Calculated properties

SiMe3(OH) adsorbed on fluorinated monoclinic HfO2(-111), with 18.3 F per nm², undissociated, 0.76 molecules/nm²; r²SCAN+rVV10 (remark: the surface is metastable, as it has a lower form; a bond of the surface opens); closest bonding distance of adsorbate O to surface Hf 2.20 Å; O-H(ads)···F hydrogen bond length (shortest, H···F) 1.56 Å; largest Si-O bond length change, adsorbed minus free molecule 0.087 Å; largest O-H bond length change, adsorbed minus free molecule 0.031 Å; largest Si-C bond length change, adsorbed minus free molecule -0.014 Å